| Compound | Symmetry | System | Theory | Remark | Result |
|---|---|---|---|---|---|
| MgO | Fm-3m | B on Mg's site next to Ga on Mg's site, charge +1, spin 1/2, about Cs symmetry, nucleus: O with 1 B at 1.53 Å and 5 Mg at 2.09 to 2.39 Å, 1.53 Å from the atom with the most spin | HSE06 | this charge is never the stable one | ¹⁷O hyperfine coupling (A_xx + A_yy + A_zz)/3 -64.3 MHz; anisotropic part b of the ¹⁷O hyperfine interaction (A∥ = a_iso + 2b) -6.14 MHz; C_Q(¹⁷O) -4.29 MHz; asymmetry parameter η 0.07; integrated spin magnetization in the atom's Voronoi volume 0.044 electrons; spin-up minus spin-down s occupation in the atom's PAW sphere 0.007 electrons |
| amorphous phase of Na₂Si₂O₅ | - | reaction Na-O + HF → Na-F + H-O of one molecule with one Na-O bond, at one 2.24 Å bond picked as typical, with the attacked Na bonded to 5 O, and the leaving O to 1 Si and 4 Na at angles of 96°, 99°, 101° and 170° to the bond | PBE0-D3(BJ) on r²SCAN+rVV10 geometries | a learned potential made the glass; the molecule falls apart with no barrier; the attacked bond doesn't fully break | theoretical HOMO–LUMO gap of the product cell at Γ 6.10 eV |
| molybdenum monocarbide (MoC) | P-6m2 | vacancy-mediated Si diffusion, C-site substitutional–vacancy pair, vacancy also on the C site | RPBE on r²SCAN geometries | the same calculation in r2SCAN missed its lab check | extrinsic diffusion activation energy (fixed vacancy concentration) 2.10 eV |
| monoclinic hafnia | - | complex formed by an O vacancy and a Mg substitutional on Hf, on O bonded to 3 Hf at 2.08 Å on average, magnetization 0 μB per cell at charge 0 and 1 μB per cell at charge -1, not the lowest-energy form at charge 0 | DD-r²SCAN | - | total mass-weighted distortion ΔQ (0/-1) 3.32 amu^½ Å; largest atom displacement on changing charge state, 0/-1 0.16 angstrom |
| clean GaN(10-10) | - | ordered monolayer of the carboxylic acid C7H5F9O2 (R-COOH → RCOO* + H*, R = 1H,1H,2H,2H-perfluorohexyl, H* on a surface anion), packing density 2.43 molecules/nm², 2 per supercell | r²SCAN+rVV10 on rev-vdW-DF2 geometries | not checked against measurements | energy of reaction per attached molecule starting from the unfunctionalised substrate and the gas (negative if downhill) -4.29 eV |
| alpha-quartz silicon dioxide | - | complex formed by an O vacancy and a C substitutional on Si, net spin moment: 1 μB for charge +1, 0 μB for charge 0, metastable defect configuration for charge 0 | DD-r²SCAN | one charge is never the lowest (negative U); other motions may carry the capture; one vibration describes it poorly; such barriers missed their lab check, and real ones can be far lower | Marcus electron-capture barrier, q = +1 0.24 eV |
| 2H-WSe₂ (space group P63/mmc) with Te replacing 1% of the Se atoms (3.2×10²⁰ cm⁻³) | - | layered crystal in bulk form, neutral dopant superlattice, r2SCAN+rVV10 cell parameters of the undoped host, SOC excluded | TASK on r²SCAN+rVV10 geometries | not checked against measurements | number of free carriers each dopant contributes to the host bands 0.00 |
| SiMe3Cl adsorbed on AlN(0001), with OH on three in four of the top Al atoms and H2O on the rest | - | associative (non-dissociative) adsorption at 1.00 nm⁻² | r²SCAN+rVV10 | the slab has an unscreened polarization field; the surface is metastable, as it has a lower form | q_ads (Bader, net) 0.01 e; vacuum level shift upon adsorption -0.31 eV |
| N₂H₄* → NH₂NH* + H* on Mo(321) precovered with 12.6 NH/nm² | - | slab area 1.11 × 10⁻¹⁴ cm² per cell | rev-vdW-DF2 | this method missed its lab check on clean surfaces' barriers; any barrier to entering the layer is left out | transition-state energy relative to the gas-phase reactant -0.47 eV |
| LaF3(0001) | - | ligand transfer F* + SiFCl3 → Cl* + SiF2Cl2, which hands Cl to a top La atom (originally bonded to 9 F), 1.33 nm² cell | ωB97M-V//r²SCAN+rVV10 | r2SCAN+rVV10 missed its lab check on barriers; a lower path may exist; a more strongly bound state lies off this path; other bonds change too | overall energy barrier, desorption included (largest energy rise from any state to any later state) 0.47 eV |
| ZrSSe (S-Zr-Se from the bottom) on SnS₂ bilayer with the SnS₂ layer on AbC and the ZrSSe layer on BcA sites | - | bottom-up stacking notation, uppercase anions, strained into a commensurate 1×1 cell | rev-vdW-DF2 | not checked against measurements | E_VBM − E_vac (top side) -5.965 eV; conduction band edge with respect to the vacuum level above the slab -5.563 eV |
| gaseous AlF2(NH2) | - | name: amidodifluoroaluminium | binary-encounter-Bethe (BEB) theory on G0W0 levels//ωB97X-D3(BJ) | this method missed its lab check | peak value of the total electron ionisation cross-section Q_ion 7.23 Å² |
| MgCl₂ (top)/GaS (bottom) bilayer with antiparallel orientation and AbbA BaC stacking | - | bottom-up stacking notation, uppercase anions, strained into a commensurate 1×1 cell | HSE06 on r²SCAN+rVV10 geometries | not checked against measurements | E_VBM − E_vac (top-side vacuum, k at 0.25 of Γ→K) -6.688 eV; fraction of the VBM state localized on layer 1 from the bottom 98 %; fraction of the VBM state localized on layer 2 from the bottom 2 %; CBM energy at the M point referenced to the top-surface vacuum level -3.479 eV; layer-resolved CBM weight (layer 1, numbered bottom to top) 99 %; layer-resolved CBM weight (layer 2, numbered bottom to top) 1 % |
| cubic Y2O3 | Ia-3 | interstitial O, net spin 0 μB at charge 0 and 1 μB at charge -1, in a metastable form at charge 0 | HISS | a lower electronic state was found; one charge is never the lowest (negative U); one vibration describes it poorly; such barriers missed their lab check, and real ones can be far lower | E_b,n (classical, CC diagram, q = 0 before capture) 0.17 eV |
| third intermediate along the aqueous HF etching pathway of SiCN, modeled as Si-N bond cleavage in the SiF₃-NHCH₃ cluster | - | 3 further explicit waters, etchant at 1 mol/L, associative path; at this point: adduct | B3LYP-D4/C-PCM | - | interatomic distance r(Si-N) for the bond to the departing group 1.944 angstrom; silicon–oxygen distance in the new bond 1.882 angstrom; new bond–leaving group bond angle 87 degrees |
| zinc-blende GaSb | F-43m | Er on Ga's site, neutral, Er relaxed off the site, like an interstitial beside a vacancy, 1e20 defects/cm³ | PBEsol (partly with r²SCAN force constants) + T-matrix and Boltzmann transport | the same calculation in r2SCAN missed its lab check; from a small supercell, whose images affect the defect strongly; the host's gap nearly or wholly closes in this functional | average rate of phonon scattering by defects at 0.5 THz from bond-stiffness changes alone 0.38 ns⁻¹; average rate of phonon scattering by defects at 1 THz from bond-stiffness changes alone 36 ns⁻¹; average rate of phonon scattering by defects at 1.5 THz from bond-stiffness changes alone 82 ns⁻¹; average rate of phonon scattering by defects at 2 THz from bond-stiffness changes alone 120 ns⁻¹; average rate of phonon scattering by defects at 3 THz from bond-stiffness changes alone 170 ns⁻¹ |
| reaction Al(iPr-amd)I* → Al(iPr-amd)* + I* on Al/Cu-terminated θ-CuAl2(101) | - | iPr-amd: N,N'-diisopropylacetamidinate | rev-vdW-DF2 | - | aluminum-iodine distance in the activated complex (bond being broken) 3.29 angstrom; magnitude of the imaginary vibrational wavenumber at the saddle point, slab kept rigid 41 cm-1; Bader charge on the adsorbate in the transition state (net) 0.29 e; ZPVE correction to the forward barrier height -0.01 eV |
| a-Al₂O₃ on a-In₃GaZn₂O₈ | - | O atom (bonded to 3 Al at 1.79 to 1.86 Å; 2.7 Å from the defect's centre; 1.2 Å into the amorphous Al2O3 from the interface) at an O vacancy (charge 0; 1.1 Å into the amorphous In3GaZn2O8 from the interface) in a stack | r²SCAN ΔSCF on HSE06 geometries | atoms' shifts narrowly missed their lab check; one small model of the interface; includes a wider rearrangement of the stack; atoms move off their sites | O 1s XPS peak shift toward higher binding energy from the average position inside the amorphous Al₂O₃ before the defect is introduced 0.47 eV |
| hydroxylated (0001) surface of α-Al₂O₃ with a bridging OH density of 15.3 nm⁻² | - | V atom (in Cl2OV; bonded to O and 2 Cl, and to 3 O of the surface) of the adsorbed product of the step O-H* + VOCl3 → O-VOCl2* + HCl, adsorbate coverage of 0.73 per nm² | r²SCAN+rVV10 | the product may have lower forms | V-O bond distance 1.58 angstrom; smallest bonded V–Cl distance 2.24 angstrom; max. V-Cl bond distance 2.29 angstrom; closest V–O contact distance to the surface 1.79 angstrom; longest V–O(surf) bond length 2.31 angstrom; perpendicular height above the outermost heavy atom of the adsorbate-free substrate 1.5 angstrom |
| 4H-silicon carbide | - | complex formed by a vanadium substitutional on Si and a C-on-Si antisite, 4H polytype, charge +1, Cs symmetry, local vibrational mode: the 4th highest of 6 found about its light atoms, mostly of atoms other than the defect's C, in a phonon gap | r²SCAN | its lab check passed, but had no case like this; the defect has a further local mode, which wasn't calculated | ¹²C→¹³C isotope shift of the harmonic frequency for one C atom 1.67 Å from the defect's C -9.7 cm-1 |
| reaction SiH₃Cl* → SiH₂Cl* + H* on Si-terminated NiSi₂(111) precovered with 1.7 PF₃ per nm² | - | slab area 1.15 × 10⁻¹⁴ cm² per cell | rev-vdW-DF2 | - | silicon-hydrogen distance in the activated complex (bond being broken) 1.79 angstrom; magnitude of the imaginary vibrational wavenumber at the saddle point, slab kept rigid 412 cm-1; Bader charge on the adsorbate in the transition state (net) -0.36 e; ZPVE correction to the forward barrier height -0.09 eV |
| the gas-phase ligand exchange HfH3I + BH3 → HfH4 + BH2I | - | - | collision-limit rate theory on ωB97M-V//ωB97X-D3(BJ) | not checked against measurements; no saddle was found, and the real rate may be far lower; the pair may be trapped as a complex | log10 of an upper limit on the rate constant (cm³ molecule⁻¹ s⁻¹) at 100 °C in the high-pressure limit -27.6; log10 of an upper limit on the rate constant (cm³ molecule⁻¹ s⁻¹) at 200 °C in the high-pressure limit -23.8; log10 of an upper limit on the rate constant (cm³ molecule⁻¹ s⁻¹) at 300 °C in the high-pressure limit -21.3; log10 of an upper limit on the rate constant (cm³ molecule⁻¹ s⁻¹) at 400 °C in the high-pressure limit -19.5 |
| bare hexagonal La2O3(0001) | - | reaction La(tfac)* + Htfac(g) → La(tfac)2* + H* (on O) (tfac = trifluoroacetylacetonate) at a top La atom (originally bonded to 6 O), 1.20 nm² cell | RPBE//r²SCAN+rVV10 | not checked against measurements; crowded by its periodic images | reaction energy for uptake of the ligand -0.60 eV |
| C-doped GaAlAs₂ (P-4m2, 1.4×10²¹ cm⁻³, 6.25% of As sites substituted) | - | ordered-alloy model without spin-orbit coupling, periodic arrangement of neutral dopant atoms, undoped bulk r2SCAN cell dimensions | LAK on r²SCAN geometries | not checked against measurements | CBM-referenced Gamma-valley energy of the dopant-free host 0.142 eV; change with doping in the energy of the zone-centre valley relative to the conduction band edge -0.113 eV; energy of the conduction valley at 0.94 along Γ→M above the CBM, undoped host 0.247 eV; variation with doping of E_c − E_CBM for the valley at 0.94 of the way from Γ to M 0.059 eV |
| amorphous GeSe2 | - | reaction Ge-Se + NH3 → Ge-NH2 + H-Se of one molecule with one Ge-Se bond, at one 2.37 Å bond picked for a low transition state, with the attacked Ge bonded to 4 Se, and the leaving Se to 2 Ge at an angle of 101° to the bond | r²SCAN on r²SCAN+rVV10 geometries | barely checked against measurements; a learned potential made the glass; probably about 0.2 eV too low, to judge by coupled cluster on molecules; a higher saddle may lie on the way | TS energy (relative to the isolated molecule and bare glass) 0.56 eV; reaction barrier measured from the molecule's most stable state beside the bond 0.74 eV |
| amorphous In-Zn oxide (In:Zn = 2:1) | - | O atom (bonded to 1 In and 3 Zn; 3.56 Å from the defect) at interstitial H (charge -1; as H on metal; nearest metals Zn at 1.7 Å, In at 1.9 Å, Zn at 2.8 Å, Zn at 3.0 Å and Zn at 3.4 Å) | HSE06 on r²SCAN geometries | such values missed their lab check; a learned potential made the glass; usually not the lowest form at this charge; includes a lasting rearrangement of the glass | ¹⁷O QCC (C_Q) 3.34 MHz |
| a single Ti adatom on Cu(111) under 3% of biaxial tension | - | - | r²SCAN+rVV10 | - | nearest-neighbour distance to Cu at the saddle point for the most facile hop 2.42 angstrom; h_TS of the easiest hop (zero at the clean surface's outermost atom) 1.89 angstrom; net atomic charge from Bader analysis at the saddle of the easiest hop 0.95 e; magnitude of the Hirshfeld atomic spin population N↑ − N↓ of the adatom at the easiest hop's saddle point 1.90 μ_B |
| amorphous Ga-Zn oxide (Ga:Zn = 1:5) | - | O atom (bonded to 5 Zn; to 4 Zn without the defect; 4.00 Å from the defect) at an O vacancy holding one H (charge -1; as H on metal; the missing O was bonded to 4 Zn; nearest metals Zn at 1.9 Å, Zn at 2.0 Å, Zn at 2.1 Å, Zn at 2.2 Å and Zn at 3.4 Å) | LAK on r²SCAN geometries | such values missed their lab check; a learned potential made the glass; it may ionize in a larger cell; metals trap two of the electrons, and in HSE06 such forms are almost never as stable as charge +1 | ¹⁷O QCC (C_Q) -3.09 MHz |
| amorphous HfO₂ sandwiched between Ti₃AlC(001) electrodes | - | Hf atom (bonded to 7 O at 2.02 to 2.55 Å and 1 Cl at 2.63 Å; bonded to the added Cl; 3.1 Å into the amorphous HfO2 from the electrode's outer plane) at Cl on O's site (1.9 Å into the amorphous HfO2 from the electrode's outer plane) in a stack | LAK ΔSCF on r²SCAN geometries | atoms' shifts narrowly missed their lab check; one small model of the interface; the stack's own moments are left out; a final state screened by an electron from the metal, up to 1 eV under the poorly screened one; the oxide's binding energies are probably too high | Hf 4f binding-energy shift from gaseous HfF₄ (Fermi-level reference for the solid, vacuum-level reference for the gas) -7.80 eV |
| m-phase Hf₀.₅Zr₀.₅O₂ (P21/c) containing gallium at 9.38% and phosphorus at 9.38% of all cations | - | σ = 0, single SQS configuration, Hf₁₃Zr₁₃Ga₃P₃O₆₄ | LDA | not checked against measurements | mean optical dielectric constant 4.83 |
| amorphous indium gallium zinc oxide with an atomic ratio of In:Ga:Zn = 5:1:3 | - | O atom (neighbours Ga at 1.84 Å (which has 4 O), Zn at 1.94 Å (4 O), Zn at 2.20 Å (5 O), Zn at 2.40 Å (5 O); 3.26 Å from the defect) at an O vacancy (charge +2; the missing O was bonded to 2 In and 2 Zn; nearest metals Zn at 2.4 Å, In at 2.6 Å, Zn at 2.6 Å, In at 2.7 Å and In at 3.3 Å) | r²SCAN | not checked against measurements; a learned potential made the glass; includes a lasting rearrangement of the glass; without the cell's charged background, about 0.2 eV higher per unit of positive charge; with the core hole its sign may differ | initial-state O 1s core-level binding energy shift relative to the O average in the defect-free film -0.15 eV; O 1s BE shift (initial state only, same atom, defective minus pristine) 0.38 eV |
| SiO₂ over Si₃N₄ | - | N atom (bonded to 3 Si at 1.85 to 1.87 Å and 1 Se at 1.93 Å; bonded to the added Se; 3.4 Å into the amorphous Si3N4 from the interface) at an N dangling bond (backed by two Si) with Se in place of the N (charge +2; 5.3 Å into the amorphous Si3N4 from the interface) in a stack | r²SCAN ΔSCF on HSE06 geometries | atoms' shifts narrowly missed their lab check; one small model of the interface | N 1s chemical shift relative to the same atom in the absence of the defect 2.32 eV |